With rev-vdW-DF2 with HSE06 band edges, we obtain for H on Te's site in 2H-MoTe2 (space group P63/mmc) (with the pure elements as reservoirs) (remark: not checked against measurements) a formation energy (E_F = E_g/2) of 2.27 eV and a ground-state defect charge for E_F − E_V = E_g/2 of 0.00 e.

With rev-vdW-DF2 with HSE06 band edges, we obtain for a substitutional Ag impurity at the Zr site (Ag_Zr) in tetragonal zirconia (with the pure elements as reservoirs) (remark: not checked against measurements) a formation energy (E_F = E_g/2) of 10.32 eV and a ground-state defect charge for E_F − E_V = E_g/2 of -3 e.

With HSE06, we obtain for Ta on In's site in zinc-blende InP (space group F-43m) (with the pure elements as reservoirs) (remark: a hybrid suits this metal reservoir poorly; not checked against measurements) a formation energy (E_F = E_g/2) of 1.22 eV, a ground-state defect charge for E_F − E_V = E_g/2 of 1 e, a formation energy (charge +2, Fermi level at VBM) of 0.02 eV, a formation energy (charge +1, Fermi level at VBM) of 0.52 eV and a formation energy (charge 0, Fermi level at VBM) of 1.43 eV.

Calculations on a Cr interstitial defect (Crᵢ) in rutile (titanium dioxide) (with the pure elements as reservoirs) with rev-vdW-DF2 with HSE06 band edges (remark: a lower state may be missing; not checked against measurements) yield a formation energy (E_F = E_g/2) of -2.79 eV and a ground-state defect charge for E_F − E_V = E_g/2 of 3 e.

Calculations on a Ni interstitial defect (Niᵢ) in disilicon dinitride oxide (space group Cmc2₁) (with the pure elements as reservoirs) with r2SCAN with HSE06 band edges (remark: a lower state may be missing; not checked against measurements) yield a formation energy (E_F = E_g/2) of 3.19 eV and a ground-state defect charge for E_F − E_V = E_g/2 of 1 e.

Calculations on a substitutional Sn impurity at the Sb site (Sn_Sb) in rhombohedral antimony telluride (with the pure elements as reservoirs) with rev-vdW-DF2 with HSE06 band edges (remark: an unsure finite-size correction; not checked against measurements) yield a formation energy (E_F = E_g/2) of -0.48 eV and a ground-state defect charge for E_F − E_V = E_g/2 of -1 e.

Calculations on a substitutional Ga impurity at the Y site (Ga_Y) in YAl₃N₄ (space group Cm) (an ordered alloy, with the pure elements as reservoirs) with HSE06 (remark: a hybrid suits this metal reservoir poorly; not checked against measurements) yield a formation energy (E_F = E_g/2) of 0.53 eV, a ground-state defect charge for E_F − E_V = E_g/2 of 0.00 e, a formation energy (charge +2, Fermi level at VBM) of 0.10 eV, a formation energy (charge +1, Fermi level at VBM) of 0.23 eV and a formation energy (charge 0, Fermi level at VBM) of 0.53 eV.

With HSE06, we obtain for a substitutional Au impurity at the Mg site (Au_Mg) in magnesium oxide (space group Fm-3m) (with the pure elements as reservoirs) (remark: not checked against measurements) a formation energy (E_F = E_g/2) of 8.35 eV, a ground-state defect charge for E_F − E_V = E_g/2 of 0.00 e, a formation energy (charge +3, Fermi level at VBM) of 3.88 eV, a formation energy (charge +2, Fermi level at VBM) of 4.61 eV, a formation energy (charge +1, Fermi level at VBM) of 5.95 eV and a formation energy (charge 0, Fermi level at VBM) of 8.35 eV.

Calculations on interstitial Cu in WO3 (space group P21/c) (with the pure elements as reservoirs) with HSE06 (remark: a lower state may be missing; not checked against measurements) yield a formation energy (E_F = E_g/2) of -0.82 eV, a ground-state defect charge for E_F − E_V = E_g/2 of 2 e, a formation energy (charge +3, Fermi level at VBM) of -5.36 eV, a formation energy (charge +2, Fermi level at VBM) of -3.94 eV and a formation energy (charge +1, Fermi level at VBM) of -1.82 eV.

Calculations on interstitial Mo in ferroelectric LiTaO3 (space group R3c) (with the pure elements as reservoirs) with rev-vdW-DF2 with HSE06 band edges (remark: a lower state may be missing; an unsure finite-size correction; the guest may have taken a host atom's site; not checked against measurements) yield a formation energy (E_F = E_g/2) of -0.71 eV and a ground-state defect charge for E_F − E_V = E_g/2 of 5 e.

With r2SCAN with HSE06 band edges, we obtain for a substitutional B impurity at the O site (B_O) in indium gallium zinc oxide (space group R3m) (on the 3a site with 3 Ga neighbours at a mean 1.91 Å, with the pure elements as reservoirs) (remark: a lower state may be missing; not checked against measurements) a formation energy (E_F = E_g/2) of 1.94 eV and a ground-state defect charge for E_F − E_V = E_g/2 of 3 e.

Calculations on a substitutional Si impurity at the O site (Si_O) in HZO (space group P2₁) (an ordered alloy, on the 2a site with 2 Zr + 1 Hf + 1 O neighbours at a mean 2.21 Å, with the pure elements as reservoirs) with HSE06 (remark: an unsure finite-size correction; not checked against measurements) yield a formation energy (E_F = E_g/2) of 5.18 eV, a ground-state defect charge for E_F − E_V = E_g/2 of 6 e and a formation energy (charge +6, Fermi level at VBM) of -12.06 eV.

Calculations on a C interstitial defect (Cᵢ) in alpha-alumina (space group R-3c) (with the pure elements as reservoirs) with r2SCAN with HSE06 band edges (remark: a lower state may be missing; not checked against measurements) yield a formation energy (E_F = E_g/2) of 8.24 eV and a ground-state defect charge for E_F − E_V = E_g/2 of 2 e.

With r2SCAN+rVV10 with HSE06 band edges, we obtain for a substitutional Cu impurity at the In site (Cu_In) in In₃AlAs₄ (space group P-43m) (an ordered alloy, with the pure elements as reservoirs) (remark: not checked against measurements) a formation energy (E_F = E_g/2) of 2.07 eV and a ground-state defect charge for E_F − E_V = E_g/2 of -1 e.

With r2SCAN with HSE06 band edges, we obtain for a Ni interstitial defect (Niᵢ) in calcium fluoride (space group Fm-3m) (with the pure elements as reservoirs) (remark: a lower state may be missing; not checked against measurements) a formation energy (E_F = E_g/2) of 3.30 eV and a ground-state defect charge for E_F − E_V = E_g/2 of 1 e.

Calculations on a Zn interstitial defect (Znᵢ) in 2H-tungsten disulfide (space group P6₃/mmc) (with the pure elements as reservoirs) with r2SCAN+rVV10 with HSE06 band edges (remark: a lower state may be missing; not checked against measurements) yield a formation energy (E_F = E_g/2) of 1.95 eV and a ground-state defect charge for E_F − E_V = E_g/2 of 1 e.

With rev-vdW-DF2 with HSE06 band edges, we obtain for a Ru interstitial defect (Ruᵢ) in ScAl₇N₈ (space group Cm) (an ordered alloy, with the pure elements as reservoirs) (remark: a lower state may be missing; an unsure finite-size correction; not checked against measurements) a formation energy (E_F = E_g/2) of 6.34 eV and a ground-state defect charge for E_F − E_V = E_g/2 of 2 e.

With rev-vdW-DF2 with HSE06 band edges, we obtain for Y on Ga's site in alpha-Ga2O3 (space group R-3c) (with the pure elements as reservoirs) (remark: not checked against measurements) a formation energy (E_F = E_g/2) of -2.95 eV and a ground-state defect charge for E_F − E_V = E_g/2 of 0.00 e.

Calculations on interstitial Zn in diamond-cubic Ge (space group Fd-3m) (with the pure elements as reservoirs) with HSE06 (remark: an unsure finite-size correction; a lower state may be missing; not checked against measurements) yield a formation energy (E_F = E_g/2) of 2.62 eV, a ground-state defect charge for E_F − E_V = E_g/2 of 1 e, a formation energy (charge +2, Fermi level at VBM) of 2.13 eV, a formation energy (charge +1, Fermi level at VBM) of 2.24 eV and a formation energy (charge 0, Fermi level at VBM) of 2.71 eV.

With HSE06, we obtain for N on S's site in 2H-MoS2 (space group P63/mmc) (with the pure elements as reservoirs) (remark: not checked against measurements) a formation energy (E_F = E_g/2) of 1.79 eV, a ground-state defect charge for E_F − E_V = E_g/2 of -1 e, a formation energy (charge 0, Fermi level at VBM) of 2.17 eV and a formation energy (charge -1, Fermi level at VBM) of 2.52 eV.

With rev-vdW-DF2 with HSE06 band edges, we obtain for Li on Hf's site in monoclinic HfO2 (space group P21/c) (with the pure elements as reservoirs) (remark: not checked against measurements) a formation energy (E_F = E_g/2) of 6.49 eV and a ground-state defect charge for E_F − E_V = E_g/2 of -3 e.

Calculations on Ta on Sr's site in cubic SrTiO3 (space group Pm-3m) (with the pure elements as reservoirs) with r2SCAN with HSE06 band edges (remark: not checked against measurements) yield a formation energy (E_F = E_g/2) of -0.53 eV and a ground-state defect charge for E_F − E_V = E_g/2 of 3 e.

Calculations on a substitutional Zn impurity at the Si site (Zn_Si) in 3C-silicon carbide (space group F-43m) (with the pure elements as reservoirs) with rev-vdW-DF2 with HSE06 band edges (remark: not checked against measurements) yield a formation energy (E_F = E_g/2) of 4.47 eV and a ground-state defect charge for E_F − E_V = E_g/2 of -1 e.

With HSE06, we obtain for C on Se's site in 2H-WSe2 (space group P63/mmc) (with the pure elements as reservoirs) (remark: not checked against measurements) a formation energy (E_F = E_g/2) of 3.26 eV, a ground-state defect charge for E_F − E_V = E_g/2 of 0.00 e, a formation energy (charge 0, Fermi level at VBM) of 3.26 eV and a formation energy (charge -1, Fermi level at VBM) of 4.06 eV.